DFT results

CaYPtSi3 in Imm2 was studied in DFT (r2SCAN), where its mean net atomic charge of Ca from Bader analysis equals 1.41 e, its mean net atomic charge of Y from Bader analysis equals 1.70 e, its mean net atomic charge of Pt from Bader analysis equals -1.75 e and its mean net atomic charge of Si from Bader analysis equals -0.45 e. MgIrPdAl in F-43m was studied in DFT (r2SCAN), where its G equals 54.8 GPa, its Young modulus equals 149 GPa, its ν equals 0.35, its density equals 10.2 g/cm³, its bulk modulus B equals 171 GPa and its universal anisotropy factor A_U equals 3.3. MgFeTi(PO4)3 in R3c was studied in r2SCAN+U, where its energy separation to the next valence band of the same spin equals 0.01 eV. PbInAlCl6 in P312 was studied in r2SCAN+rVV10 shifted to the HSE06 gap, where its refractive index for 589 nm light polarised normal to the c axis equals 2.01 and its refractive index at 589 nm for light polarized along c equals 1.93. Within DFT (r2SCAN), Zr(PO4)F in C2/c is found to have an elastic modulus c46 of -6.3 GPa. SrMg6Au4 in P-6m2 was studied in DFT (r2SCAN), where its ω_p equals 4.63 eV, its r.m.s. Fermi speed equals 6.01 ×10⁵ m/s, its ρλ equals 15.8 ×10⁻¹⁶ Ω m², its min. plasma freq. equals 3.65 eV, its Drude plasma energy (maximum over directions) equals 6.13 eV and its resistivity × MFP along the best axis equals 10.2 ×10⁻¹⁶ Ω m². Within DFT (r2SCAN), Sc2AgZn6 in P6/mmm is found to have a heat of formation of -0.26 eV atom⁻¹. CoSO4 (cobalt sulphate) in I-4 was studied in r2SCAN+U, where its S NQCC (absolute value) equals 0.617 MHz, its highest S NQR frequency equals 0.308 MHz, its V_zz(O) equals 14.0 ×10²¹ V/m², its asymmetry parameter η of the O EFG tensor equals 0.20, its O NQCC (absolute value) equals 8.66 MHz and its highest O NQR frequency equals 2.58 MHz. RuSbTe in Pmn21 was studied in DFT (r2SCAN), where its Ru 4d orbital occupancy per atom equals 7.6, its ruthenium 4d band centre (filled states only, Fermi level at zero) equals -2.19 eV, its Sb 5s orbital occupancy per atom equals 1.7, its antimony 5s band centre (filled states only, Fermi level at zero) equals -9.34 eV, its Sb 5p orbital occupancy per atom equals 3.1 and its antimony 5p band centre (filled states only, Fermi level at zero) equals -3.15 eV. Ba9Sb3N2 in P-3m1 was studied in r2SCAN+rVV10, where its Ba 5d partial density of states at the Fermi level per eV per Ba atom equals 0.68, its Sb 5s partial density of states at the Fermi level per eV per Sb atom equals 0.007, its Sb 5p partial density of states at the Fermi level per eV per Sb atom equals 0.073 and its N 2p partial density of states at the Fermi level per eV per N atom equals 0.014. Within DFT (r2SCAN), K3Tb2YO6 in C2/m is found to have a hole effective mass along a of 1.7 m_e, an effective hole mass parallel to b of 1.8 m_e and an out-of-plane hole effective mass (⊥ ab) of 7.3 m_e. filled skutterudite LaCo4P12 was studied in DFT (r2SCAN), where its V_zz(La) equals 0.00 ×10²¹ V/m², its V_zz(Co) equals -1.20 ×10²¹ V/m², its asymmetry parameter η of the Co EFG tensor equals 0.00, its Co NQCC (absolute value) equals 12.2 MHz, its highest Co NQR frequency equals 2.62 MHz and its V_zz(P) equals -4.35 ×10²¹ V/m².